Simulation summary

According to r2SCAN, neutral interstitial O in ZrAg2Cs2S3Se (P1) (36-atom simulation cell) has a greatest distance moved by any host atom of 0.553 Å.

At the PBEsol level, the (001) surface plane of yttrium copper sulfide YCuS2 (P212121) (film thickness 6.2 Å) shows an EA of 4.02 eV.

According to HSE12s, Ta substituting for Ca (16-fold site) in Ca3Pt2Ga9 (C2/m) (1 in 6) has a DOS near E_F (about ±0.4 eV) of 0.248 states/eV per atom.

According to PBEsol, Rb2MnCl4 (rubidium tetrachloromanganate(II)) (I4/mmm) has a highest spin magnetic moment among all atomic sites of 4.328 Bohr magnetons. Measurements on it find an ordered moment of 4.4 μB (tetragonal, for Mn, 4.2 K).

At the PBEsol level, intermetallic Zr2Cu3Al (Fmmm) shows a DOS near E_F (about ±0.4 eV) of 0.545 states/eV per atom.

At the r2SCAN level, a neutral vacant Ge site in GaNaGeO4 (I-4) (relative to the pure elements, supercell of 35 atoms) shows a defect formation energy of 11.64 eV.

According to r2SCAN, intermetallic Y2IrIn (P4/mmm) has a Fermi-surface average of v_F of 5.567 10⁵ m/s.

At the r2SCAN level, the (010) surface plane of tantalum molybdenum silicide TaMoSi (Ima2) (film thickness 9.0 Å) shows a surface formation energy of 3.13 J/m2.

At the mBEEF level, the (010) surface plane of Hg3Se2Te (Cc) (film thickness 13.3 Å) (remark: doubtful: it includes the strain energy of another functional's geometry) shows a surface formation energy of 0.12 J/m2.

According to LDA, a neutral In-on-Ga antisite (next to 1 In and 3 S) in GaIn3Se2S2 (Pm) (relative to the pure elements, supercell of 32 atoms) has a defect formation energy of 0.05 eV.

According to HSE06, GaPbIO6 (P312) has a V/N of 13.9 Å^3/atom.

According to r2SCAN+D3(BJ), the (100) surface of TaAsO5 (P4/n) (10.0 Å film) has an ionisation energy of 8.00 eV.